First-principles data

With DFT-LDA, we obtain for ordered GeS0.25Se0.75 [Pm] (-2.4% isotropic strain within the (001) plane) (remark: doubtful: the gap is so narrow that the bands may be inverted) a hole effective mass (harmonic mean over directions) of 0.293 mₑ.
With DFT (r2SCAN), we obtain for rock-salt strontium telluride [Fm-3m] (-1.6% isotropic strain within the (001) plane) a hole effective mass (harmonic mean over directions) of 0.373 mₑ, an E_strain of 6.077 meV/atom and a direction-averaged in-plane stress σ_ip (positive for tension) of -1.614 GPa.
Calculations on Ga2Al5As7 [C2] (C2 order with 48% unlike pairs) with mBJ yield a hole effective mass (harmonic mean over directions) of 0.274 mₑ.
With BLYP, we obtain for SrCaTi2O6 [I-42m] (-2.4% biaxial strain in the (001) plane) a hole effective mass (harmonic mean over directions) of 1.028 mₑ.
With PBEsol+D3(BJ), we obtain for PbSi2C3 [Imm2] (+1.6% uniaxial deformation along [010]) (remark: doubtful) a hole effective mass (harmonic mean over directions) of 0.876 mₑ.
Calculations on ordered Na1.5Li1.5Sb [P3m1] (lattice fixed to that of Na3Li3As2) with DFT (PBE) yield a hole effective mass (harmonic mean over directions) of 0.403 mₑ.
With DFT (PBE), we obtain for ordered Ga0.5Al0.5As [P3m1] (lattice fixed to that of GaAlP2) a hole effective mass (harmonic mean over directions) of 0.228 mₑ.
With DFT (PBEsol), we obtain for ordered CsPbCl1.5Br1.5 [P-4m2] a hole effective mass (harmonic mean over directions) of 0.155 mₑ.
Calculations on ordered InGa0.5Al0.5S3 [P-6m2] (under 1 GPa) with DFT (PBE) yield a hole effective mass (harmonic mean over directions) of 0.836 mₑ.
With DFT (PBE), we obtain for ordered W0.5Mo0.5SSe [P-6m2] a hole effective mass (harmonic mean over directions) of 0.727 mₑ.
With DFT (r2SCAN), we obtain for InGaO3 [R-3] a hole effective mass (harmonic mean over directions) of 1.778 mₑ.
Calculations on Sr2HfPbO6 [P4/m] with LAK yield a hole effective mass (harmonic mean over directions) of 1.253 mₑ.
With DFT-LDA, we obtain for ordered Sc0.75In0.25N [C2/m] (-1% isotropic strain within the (001) plane) a hole effective mass (harmonic mean over directions) of 0.562 mₑ.
Calculations on fluorite calcium fluoride (+0.5% isotropic strain within the (001) plane) with DFT (PBE) (remark: doubtful) yield a hole effective mass (harmonic mean over directions) of 2.024 mₑ.
With DFT-LDA, we obtain for HgZn5Se6 [Pm] a hole effective mass (harmonic mean over directions) of 0.163 mₑ.
Calculations on Sr2TiPbO6 [P4/mmm] with SCAN (remark: doubtful) yield a hole effective mass (harmonic mean over directions) of 0.518 mₑ.